The (10-17) surface of Sc2PdB3C3Bi (R3) was studied in r2SCAN, where its surface energy equals 1.45 J/m2.
BiAuKBr (C2/m) was studied in optB86b-vdW, where its volume equals 32.1 Å³/atom.